Simulation summary

| Formula | Symmetry | System | measured | Theory | Result |
|---|---|---|---|---|---|
| Ge2SbSn | P21/m | - | - | r2SCAN+rVV10 | ρ 5.73 g/cm3; signed distance to the hull of all other phases (positive above) 41 meV/atom; E_coh per atom 3.56 eV per atom; electronic density of states at the Fermi level N(EF) 0.04 per eV per atom |
| AlCo2Mn5 | P4/mmm | - | - | r²SCAN | ρ 6.64 g/cm3; signed distance to the hull of all other phases (positive above) 15 meV/atom; E_coh per atom 3.89 eV per atom; electronic density of states at the Fermi level N(EF) 0.35 per eV per atom |
| Bi2TeSe6 | C2 | - | - | r2SCAN+rVV10 | ρ 6.64 g/cm3; signed distance to the hull of all other phases (positive above) 13 meV/atom; E_coh per atom 2.88 eV per atom; electronic density of states at the Fermi level N(EF) 0.04 per eV per atom |
| silver antimony disulfide (AgSbS2) | R-3m | - | AgSbS2 (miargyrite, C2/c): density 5.2 g/cm³ | r²SCAN | ρ 5.73 g/cm3; signed distance to the hull of all other phases (positive above) 70 meV/atom; E_coh per atom 3.02 eV per atom |
| Hf3P4 | I-43d | - | - | r2SCAN+rVV10 | ρ 9.21 g/cm3; signed distance to the hull of all other phases (positive above) 151 meV/atom; E_coh per atom 6.02 eV per atom; electronic density of states at the Fermi level N(EF) 0.10 per eV per atom |
| GdO4Zn3 | P-3m1 | - | - | r²SCAN | ρ 6.09 g/cm3; signed distance to the hull of all other phases (positive above) 168 meV/atom; E_coh per atom 4.49 eV per atom; electronic density of states at the Fermi level N(EF) 0.08 per eV per atom |
| CaLaMgTaO6 | R3 | - | - | r²SCAN | ρ 6.44 g/cm3; signed distance to the hull of all other phases (positive above) 18 meV/atom; E_coh per atom 6.66 eV per atom |
| Ni2TeS2 | Pmn21 | - | - | r2SCAN+rVV10 | ρ 5.24 g/cm3; signed distance to the hull of all other phases (positive above) 148 meV/atom; E_coh per atom 3.97 eV per atom |
| Sc4Nb2C3O3 | P-3m1 | - | - | r²SCAN | ρ 5.47 g/cm3; signed distance to the hull of all other phases (positive above) 70 meV/atom; E_coh per atom 7.04 eV per atom; electronic density of states at the Fermi level N(EF) 0.23 per eV per atom |
| LaN3Sc2 | Immm | - | - | r²SCAN | ρ 5.27 g/cm3; signed distance to the hull of all other phases (positive above) 152 meV/atom; E_coh per atom 6.20 eV per atom |
| Al3BiO6 | P-3 | - | - | r2SCAN+rVV10 | ρ 5.65 g/cm3; signed distance to the hull of all other phases (positive above) 75 meV/atom; E_coh per atom 5.89 eV per atom |
| CrGaMoTe4 | P-1 | - | - | r2SCAN+rVV10 | ρ 6.17 g/cm3; signed distance to the hull of all other phases (positive above) 115 meV/atom; E_coh per atom 3.53 eV per atom; electronic density of states at the Fermi level N(EF) 0.24 per eV per atom |
| indium(III) arsenate (InAsO4) | P2/c | spin-unpolarized | - | r2SCAN+rVV10 | ρ 6.59 g/cm3; E_coh per atom 4.46 eV per atom |
| lead dibromide (PbBr2) | Fm-3m | - | PbBr2 (Pnma): density 6.66 g/cm³, cohesive energy 2.42 eV per atom (heats of formation) | r²SCAN | ρ 6.09 g/cm3; signed distance to the hull of all other phases (positive above) 40 meV/atom; E_coh per atom 2.86 eV per atom |
| manganese difluoride (MnF2) | P-6m2 | - | MnF2 (tetragonal, P42/mnm): density 3.93 g/cm³ | r2SCAN+U | ρ 3.33 g/cm3 |
| ScCr2Co | P4mm | - | - | r²SCAN | ρ 6.01 g/cm3; signed distance to the hull of all other phases (positive above) 51 meV/atom; E_coh per atom 4.03 eV per atom; electronic density of states at the Fermi level N(EF) 0.24 per eV per atom |
| OSnZn | R3m | - | - | r2SCAN+rVV10 | ρ 6.58 g/cm3; signed distance to the hull of all other phases (positive above) 52 meV/atom; E_coh per atom 3.72 eV per atom; electronic density of states at the Fermi level N(EF) 0.15 per eV per atom |
| Mg2ZnP2 | P21/m | - | - | LAK | ρ 3.06 g/cm3 |
| Ag3PdGaO4 | P21/m | - | - | r²SCAN | ρ 7.87 g/cm3; signed distance to the hull of all other phases (positive above) 39 meV/atom; E_coh per atom 3.78 eV per atom; electronic density of states at the Fermi level N(EF) 0.20 per eV per atom |
| InNbSn | P21/c | - | - | r²SCAN | ρ 8.03 g/cm3; signed distance to the hull of all other phases (positive above) 50 meV/atom; E_coh per atom 4.11 eV per atom; electronic density of states at the Fermi level N(EF) 0.29 per eV per atom |
| hafnium diphosphide (HfP2) | P21/m | - | HfP2 (Pnma): density 8.165 g/cm³ (X-ray) | r2SCAN+rVV10 | ρ 8.16 g/cm3; E_coh per atom 5.60 eV per atom; electronic density of states at the Fermi level N(EF) 0.341 per eV per atom |
| PrCoO3 | Cmcm | - | PrCoO3 (perovskite, Pnma): density 7.575 g/cm³ (from unit-cell volume) | r2SCAN+U | ρ 5.59 g/cm3; signed distance to the hull of all other phases (positive above) 48 meV/atom |
| NdO5Ru2 | Pnma | - | - | r²SCAN | ρ 7.78 g/cm3; signed distance to the hull of all other phases (positive above) 52 meV/atom; electronic density of states at the Fermi level N(EF) 0.28 per eV per atom |
| CaCl6Sn | R-3 | - | - | r²SCAN | ρ 2.90 g/cm3; signed distance to the hull of all other phases (positive above) 21 meV/atom; E_coh per atom 3.35 eV per atom |
| YScTiO5 | Pbam | - | - | r²SCAN | ρ 4.56 g/cm3; E_coh per atom 7.05 eV per atom |
| ZnAlN | Pm | - | - | r²SCAN | ρ 4.88 g/cm3; signed distance to the hull of all other phases (positive above) 49 meV/atom; E_coh per atom 4.32 eV per atom; electronic density of states at the Fermi level N(EF) 0.09 per eV per atom |
| ordered In0.5Ga0.5VO3 | R3 | - | - | r2SCAN+U | ρ 5.96 g/cm3; signed distance to the hull of all other phases (positive above) 51 meV/atom |
| LaYMo2N6 | Pc | - | - | r²SCAN | ρ 6.59 g/cm3; signed distance to the hull of all other phases (positive above) 48 meV/atom; E_coh per atom 5.86 eV per atom |
| CuFeHf2O6 | P-31m | - | - | r2SCAN+U | ρ 7.42 g/cm3; signed distance to the hull of all other phases (positive above) 319 meV/atom |
| InMn2Te5Ti | P3m1 | - | - | r2SCAN+rVV10 | ρ 5.69 g/cm3; signed distance to the hull of all other phases (positive above) 97 meV/atom; E_coh per atom 3.53 eV per atom; electronic density of states at the Fermi level N(EF) 0.25 per eV per atom |
| Sr5VSb4 | P-6m2 | - | - | r²SCAN | ρ 4.54 g/cm3; signed distance to the hull of all other phases (positive above) 289 meV/atom; E_coh per atom 3.22 eV per atom; electronic density of states at the Fermi level N(EF) 0.33 per eV per atom |
| Bi2Ge2Se3Te2 | P-3m1 | - | - | vdW-DF3-opt2 | ρ 6.95 g/cm3; signed distance to the hull of all other phases (positive above) 25 meV/atom |